First-principles data

α-Al2O3 (space group R-3c), interstitial O, charge +2, spin 1, about C1 symmetry, nucleus: Al with 6 O at 1.77 to 1.94 Å, 1.87 Å from the atom with the most spin
functional: r2SCAN on HSE06 geometries
remark: a lower, rearranged state exists; the ground state is unsure; the isotropic part lacks core polarization
isotropic component of the aluminum-27 hyperfine interaction: -8.99 MHz
²⁷Al anisotropic hyperfine constant b (A∥ = a + 2b): 1.52 MHz